DFT results

C4H6O2 (Fdd2), at 4 GPa by r2SCAN+D3(BJ) -> atomic volume 7.6 Å3/atom